Calculated properties

According to r2SCAN+rVV10, NbNiTeSe (Pmna) has a calculated Eg (with SOC) of 0.00 eV.
According to HSE06, Li₂AgPtCl₈ (P1̄) has a maximum absolute local magnetic moment on Ag (atomic-sphere integration) of 0.38 μB and a maximum absolute local magnetic moment on Cl (atomic-sphere integration) of 0.11 μB.
According to r2SCAN+rVV10, Li(NH₃)₂Cl (C2/c) has an electron effective mass m* of 0.58 m0.
According to r2SCAN, LiLa(CO₃)₂ (C2/c) has a size of the La NMR quadrupolar coupling CQ of 31.5 MHz, a frequency of the uppermost La NQR line of 6.43 MHz, a principal component of the electric field gradient at the carbon site of 3.09 ×10²¹ V/m² and an EFG asymmetry parameter η at the C site of 0.07.
At the r2SCAN level, MgZr₄ (I4/m) shows a K of 80.0 GPa.
At the r2SCAN level, Na4Mn3NbS8 (R-3m) shows a heat of formation of -1.20 eV atom⁻¹.
According to r2SCAN, SrYIn (P4/nmm) has an ε2 at 3 eV excluding the intraband (Drude) term of 8.7 and an ε2 at 5 eV excluding the intraband (Drude) term of 3.4.
According to r2SCAN, C12H30IKN6O6 (R-3) has an Eg (r2SCAN, no SOC) of 4.16 eV.
At the r2SCAN level, CuMnTiS4 (Imma) shows a bulk modulus K of 88 GPa.
According to r2SCAN, ScPd₅Se (P4/mmm) has a Pd–Se nearest-neighbor distance of 2.57 angstrom, a distance between nearest palladium atoms of 2.80 angstrom and a Sc–Pd nearest-neighbor distance of 2.80 angstrom.
At the r2SCAN level, SmPdZn (P-62m) shows an ε2 at 3 eV excluding the intraband (Drude) term of 11 and an ε2 at 5 eV excluding the intraband (Drude) term of 6.3.
According to r2SCAN+U shifted to the HSE06 gap, CaCoPoO₅ (C2/c) has a n(0) of 2.37, a clamped-ion dielectric permittivity ε(∞) of 5.63, a refractive index at 589 nm of 2.59, a birefringence Δn at long wavelengths of 0.242, a double refraction for 589 nm light of 0.713 and a direct optical absorption onset E_onset at 1 μm⁻¹ of 1.34 eV.
At the r2SCAN level, ScRuGa₂ (P2₁/m) shows a cell volume per atom of 16.4 Å3/atom.
At the HSE06 level, Ca2MnNbO6 (P21/m) shows a maximum absolute local magnetic moment on Mn (atomic-sphere integration) of 3.37 μB.
According to r2SCAN, Pd6Cu5Ga (Cmmm) has a bulk resistivity times mean free path along the axis where the product is largest of 15.0 ×10⁻¹⁶ Ω m².
According to HSE06, LuBiSe₃ (R3m) has a calculated min. direct gap of 1.55 eV, a calculated Eg (with SOC) of 0.66 eV and a calculated direct gap Eg,dir with spin-orbit coupling included of 0.66 eV.
According to r2SCAN+rVV10, K₄AgAuP₂ (C2/m) has an electron DOS mass mde of 0.44 m0, an electron effective density of states (Nc) at 300 K of 7.3e+18 cm⁻³, a spacing of the two lowest CBs of 0.54 eV, an effective mass of holes of 3.0 m0, a hole DOS mass mdh of 3.6 m0 and an effective valence band density of states (300 K) of 1.7e+20 cm⁻³.
According to r2SCAN+U+rVV10, K₂VBr₄Cl₂ (C2/m) has a Néel temperature of 1.7 K, a mean-field ordering temperature of 3.9 K, a ΘCW of -3.7 K, a magnon bandwidth of 2.1 meV and a maximum magnon propagation speed of 1.7 km/s.
According to r2SCAN+rVV10, La₄C₂Br₅ (Immm) has a per-atom electron population of the occupied La(5d) states of 1.9, an occupied La 5d band centre relative to EF of -3.52 eV, a per-atom electron population of the occupied La(4f) states of 0.2, an occupied La 4f band centre relative to EF of -2.80 eV, a per-atom electron population of the occupied C(2p) states of 3.0 and an occupied C 2p band centre relative to EF of -3.69 eV.
According to r2SCAN+rVV10, Sn₂OF₂ (C2/m) has a per-atom electron population of the occupied Sn(5s) states of 1.6, a normalized first moment of the occupied Sn 5s projected density of states about the VBM of -4.04 eV, a per-atom electron population of the occupied Sn(5p) states of 1.1, a normalized first moment of the occupied Sn 5p projected density of states about the VBM of -3.36 eV, a per-atom electron population of the occupied O(2p) states of 5.0 and a normalized first moment of the occupied O 2p projected density of states about the VBM of -3.65 eV.
At the r2SCAN+U shifted to the HSE06 gap level, chromium orthoniobate (I4̄m2) shows a n(0) of 2.26, a clamped-ion dielectric permittivity ε(∞) of 5.09, a refractive index at 589 nm of 2.38, a birefringence Δn at long wavelengths of 0.048, a double refraction for 589 nm light of 0.008 and a direct optical absorption onset E_onset at 1 μm⁻¹ of 2.31 eV.
According to r2SCAN, YAgGe₂ (P4/mmm) has an average Bader volume of Y of 14.9 Å³, an average Bader volume of Ag of 20.1 Å³ and an average Bader volume of Ge of 22.2 Å³.
According to HSE06, Fe₉Ga₇O₂₄ (P1) has a maximum absolute local magnetic moment on Fe (atomic-sphere integration) of 3.96 μB and a maximum absolute local magnetic moment on O (atomic-sphere integration) of 0.14 μB.
At the r2SCAN+rVV10 level, HgGa2Te3S (P1) shows a Bader partial charge averaged over Hg sites of 0.24 e, a Bader partial charge averaged over Ga sites of 0.84 e, a Bader partial charge averaged over Te sites of -0.37 e and a Bader partial charge averaged over S sites of -0.83 e.